Computed values

| Compound | Symmetry | Method | Shortest Zn–Zn bond length [Å] | Shortest Ga–Ga bond length [Å] | Shortest Zn–In bond length [Å] |
|---|---|---|---|---|---|
| Zn3In2Ga4 | Fmmm | DFT-r2SCAN | 2.42 | 2.67 | 2.89 |